Computed values

Task: estimate the r2SCAN result for interfacial C at coincident Rh(111)/TiN(001) (most stable interstitial site, one solute atom per 1.00 nm², matched at 16:11 surface cells, rotated by 4.3°, TiN strained by 2.4% and -0.8%) (remark: not checked against measurements; an idealized interface, with no sites tried inside the TiN).
Answer: segregation energy from an interstitial site in bulk Rh (negative if bound) -0.66 eV